{"formula": "interstitial H in amorphous In-Ga-Zn-O with an In:Ga:Zn atomic ratio of 1:1:4", "case": "sample #4 (156 atoms), Fermi level at the CBM, relative to ½H2", "xc": "DD-PBE0", "remark": "a learned potential made the glass; the activation energy is too high, to judge by measurements", "lowest formation energy plus long-range migration barrier (charge +1) [eV]": 0.62}
{"formula": "H interstitial in low-density amorphous InGaZnO4 (5.53 g/cm³)", "case": "sample #2 (168 atoms), Fermi level at the CBM, relative to ½H2", "xc": "hybrid DFT (HSE06)", "remark": "a learned potential made the glass; the activation energy is too high, to judge by measurements", "lowest formation energy plus long-range migration barrier (charge +1) [eV]": 0.36}
{"formula": "hydrogen interstitial defect in a-In-Ga-O, In/Ga = 1/1", "case": "sample #4 (180 atoms), Fermi level at the CBM, relative to ½H2", "xc": "HISS", "remark": "a learned potential made the glass; the activation energy is too high, to judge by measurements", "lowest formation energy plus long-range migration barrier (charge +1) [eV]": 0.62}
{"formula": "hydrogen interstitial defect in a-In-Si-O, In/Si = 5/1", "case": "sample #1 (155 atoms), Fermi level at the CBM, relative to ½H2", "xc": "DFT (r2SCAN)", "remark": "a learned potential made the glass; the activation energy is too high, to judge by measurements on In-Ga-Zn oxides", "lowest formation energy plus long-range migration barrier (charge +1) [eV]": -0.12}
{"formula": "hydrogen interstitial defect in a-In-Mg-O, In/Mg = 5/1", "case": "sample #5 (145 atoms), Fermi level at the CBM, relative to ½H2", "xc": "DD-PBE0", "remark": "a learned potential made the glass; the activation energy is too high, to judge by measurements on In-Ga-Zn oxides", "lowest formation energy plus long-range migration barrier (charge +1) [eV]": -0.15}
{"formula": "interstitial H in amorphous In-Ga-Zn-O with an In:Ga:Zn atomic ratio of 10:1:1", "case": "averaged over samples, Fermi level at EC, chemical potential from ½H2", "xc": "HISS", "remark": "a learned potential made the glass; the activation energy is too high, to judge by measurements", "lowest formation energy plus long-range migration barrier (charge +1) [eV]": 0.11}
{"formula": "interstitial H in amorphous In-Si-Zn-O with an In:Si:Zn atomic ratio of 3:1:2", "case": "sample #5 (145 atoms), Fermi level at the CBM, relative to ½H2", "xc": "HISS", "remark": "a learned potential made the glass; the activation energy is too high, to judge by measurements on In-Ga-Zn oxides", "lowest formation energy plus long-range migration barrier (charge +1) [eV]": 0.52}
{"formula": "hydrogen interstitial defect in a-In-Zn-O, In/Zn = 1/5", "case": "sample #3 (150 atoms), Fermi level at the CBM, relative to ½H2", "xc": "DFT (r2SCAN)", "remark": "a learned potential made the glass; the activation energy is too high, to judge by measurements", "lowest formation energy plus long-range migration barrier (charge +1) [eV]": -0.09}
{"formula": "interstitial H in amorphous In-Ge oxide (In:Ge = 5:1)", "case": "mean over samples, Fermi level at the conduction band minimum, against ½H2", "xc": "HSE06 (relaxed in HSE06)", "remark": "a learned potential made the glass; the activation energy is too high, to judge by measurements on In-Ga-Zn oxides", "lowest formation energy plus long-range migration barrier (charge +1) [eV]": -0.19}
{"formula": "hydrogen interstitial defect in a-Ga-Zn-O, Ga/Zn = 1/1", "case": "sample #2 (162 atoms), Fermi level at the CBM, relative to ½H2", "xc": "HSE06 (relaxed in HSE06)", "remark": "a learned potential made the glass; the activation energy is too high, to judge by measurements", "lowest formation energy plus long-range migration barrier (charge +1) [eV]": 0.83}
{"formula": "interstitial H in amorphous In-Zn oxide (In:Zn = 2:1)", "case": "168-atom sample no. 1, Fermi level at the conduction band minimum, against ½H2", "xc": "hybrid DFT (HSE06)", "remark": "a learned potential made the glass; the activation energy is too high, to judge by measurements", "lowest formation energy plus long-range migration barrier (charge +1) [eV]": -0.16}
{"formula": "interstitial H in amorphous In-Ga-Zn-O with an In:Ga:Zn atomic ratio of 3:1:1", "case": "sample #2 (168 atoms), Fermi level at the CBM, relative to ½H2", "xc": "DFT (r2SCAN)", "remark": "a learned potential made the glass; the activation energy is too high, to judge by measurements", "lowest formation energy plus long-range migration barrier (charge +1) [eV]": -0.22}
{"formula": "H_i in a-SnO2", "case": "sample #1 (156 atoms), Fermi level at the CBM, relative to ½H2", "xc": "DFT (r2SCAN)", "remark": "a learned potential made the glass; the activation energy is too high, to judge by measurements on In-Ga-Zn oxides", "lowest formation energy plus long-range migration barrier (charge +1) [eV]": -0.63}
{"formula": "interstitial H in amorphous In-Ga-Zn oxide (In:Ga:Zn = 2:1:3)", "case": "162-atom sample no. 5, Fermi level at the conduction band minimum, against ½H2", "xc": "HISS", "remark": "a learned potential made the glass; the activation energy is too high, to judge by measurements", "lowest formation energy plus long-range migration barrier (charge +1) [eV]": 0.57}